DFT results

When the (001) surface of Hf2Ga (I4/mcm) is calculated with r2SCAN, the E_surf is 2.07 J/m^2. We ran r2SCAN+rVV10 on orthorhombic TlCuTiS3 (No. 36) and found that its incompressibility is 39 GPa. When orthorhombic Ba3Sr4O7 (No. 71) is calculated with HSE06, the volume per atom is 18.9 Å³/atom. When Ca4PdAu (Pmn21) is calculated with r2SCAN, the net magnetic moment μ is 0.00 μB per atom. When monoclinic BiSb3Se6 (No. 11) is calculated with Boltzmann equation in r2SCAN+rVV10, the r2SCAN BTE coherent share of κ_lat at room temperature is 40.77 %, the anisotropy factor κ_lat(max)/κ_lat(min) at room temperature from the BTE with the r2SCAN meta-GGA is 4.25, the r2SCAN BTE phonon thermal conductivity κ_ph in the direction of poorest heat conduction at room temperature is 0.23 W m⁻¹ K⁻¹, the mean relative phonon linewidth at room temperature (BTE, r2SCAN) is 6.71 % and the isotropic average of the lattice thermal conductivity tensor at room temperature (Boltzmann transport, r2SCAN meta-GGA) is 0.58 W m⁻¹ K⁻¹. When orthorhombic EuGd2Te4 (No. 62) is calculated with HSE06, the calculated band gap is 1.37 eV. We ran r2SCAN on orthorhombic CrB4 (No. 58) and found that its plasma energy ħω_p (r2SCAN) is 2.17 eV, its line resistivity at 8 nm linewidth and 300 K (square cross-section, r2SCAN) is 39.8 micro-ohm cm, its r2SCAN electron-phonon resistivity at 77 K in the Ziman approximation is 0.43 micro-ohm cm, its Drude mean free time of electrons at room temperature from the r2SCAN functional is 66.4 fs, its r2SCAN relative temperature coefficient of the electron-phonon resistivity, d(ln ρ)/dT, at room temperature is 0.581 % per K and its ratio of the largest to the smallest principal resistivity calculated with r2SCAN is 4.43. When MgCd2S3 (Cmc21) is calculated with a thermal average over PBEsol's bands (fitted to HSE06's), the n-type conductivity effective mass from HSE06 bands is 0.233 mₑ. We ran Boltzmann equation in PET-MAD, on a structure that the potential relaxed and DFT didn't on orthorhombic Mg3MoN4 (No. 31) (temperature: 300) and found that its relative coherence contribution to the lattice thermal conductivity at room temperature (BTE, machine-learned potential) is 0.80 %, its four-phonon scattering rate normalized to the total rate for heat-carrying phonons at room temperature (BTE with MLP force constants) is 3.1 %, its Λ_50 at room temperature (phonon BTE, MLIP) is 144.4 nm, its lattice thermal conductivity κ_a at room temperature (Boltzmann transport, ML potential) is 40.11 W m⁻¹ K⁻¹, its bb component of the lattice thermal conductivity tensor at room temperature (BTE with MLIP force constants) is 30.56 W m⁻¹ K⁻¹ and its κ_ph ∥ c (300 K, BTE, ML potential) is 39.21 W m⁻¹ K⁻¹. When monoclinic Li11TiBi5 (No. 8) is calculated with r2SCAN, of the electrons alone, at long wavelengths, the optical anisotropy Δn is 0.261 and the optical refractive index is 3.446. When trigonal Sc2C (No. 164) is calculated with Meep, on r2SCAN+D4, the wire-grid PER at 193 nm is 24.1 dB and the 193 nm transmittance as a wire-grid polarizer is 28 %. When the (310) facet of tetragonal Ta2Si (No. 140) is calculated with r2SCAN, the E_vac − E_F is 4.25 eV. We ran HSE06 on tetragonal AgGaTe2 (No. 122) and found that its calculated band gap is 1.25 eV. As measured, it has a band gap of 1.32 eV (chalcopyrite, 300 K). When tetragonal GeO2 is calculated with TASK, the calculated band gap is 3.40 eV. Measurements on GeO2 (P42/mnm) find a band gap of 4.68 eV (rutile). When Zn2Sn2Sb3As (C2) is calculated with r2SCAN+rVV10, the κ_lat along the a axis at room temperature from the phonon Boltzmann equation in r2SCAN is 11.05 W m⁻¹ K⁻¹, the b-axis κ_l at room temperature obtained by solving the BTE with the r²SCAN functional is 10.99 W m⁻¹ K⁻¹, the κ_L along c at room temperature (r2SCAN-BTE) is 10.90 W m⁻¹ K⁻¹, the Λ at κ_cum/κ_L = 0.5 (r2SCAN phonon BTE, 300 K) is 202.3 nm, the isotopically pure average lattice thermal conductivity at room temperature (r2SCAN, BTE) is 11.17 W m⁻¹ K⁻¹ and the 4-phonon to total scattering rate ratio for heat-carrying modes (phonon BTE, r2SCAN, 300 K) is 11.9 %. We ran r2SCAN on trigonal La3ZnGa2 (No. 164) and found that its formation energy is -0.54 eV per atom. When the (010) surface of KCu2TaSe4 (Ama2) is calculated with r2SCAN+rVV10, the E_surf is 0.22 J/m^2. We ran r2SCAN on the (110) facet of orthorhombic Tl2Cu2SnTe4 (No. 72) (remark: perhaps lowered by a distortion) and found that its E_surf is 0.17 J/m^2. We ran r2SCAN on cubic Zr2CoNi (No. 225) and found that its rigidity modulus is 49 GPa and its Young's modulus E is 131 GPa. When ScSbS3 (Pnma) is calculated with HSE06+D3, the calculated smallest direct gap is 2.12 eV, the mass density is 4.02 g/cm3 and the energy relative to the most stable decomposition products is -1 meV per atom. We ran r2SCAN+rVV10 on MgSn2Sb2 (Cmc21) and found that its calculated band gap is 0.00 eV. We ran r2SCAN on orthorhombic ReNi2 (No. 71) and found that its volume per atom is 11.8 Å³/atom. We ran HSE06 on rhombohedral ordered In0.5Al0.5Sb (No. 160) and found that its calculated smallest direct gap is 1.11 eV, its mass density is 4.99 g/cm3 and its energy relative to the most stable decomposition products is 17 meV per atom. When monoclinic YNiF5 (No. 15) is calculated with r2SCAN+U, the mass density is 4.03 g/cm3 and the energy relative to the most stable decomposition products is 69 meV per atom.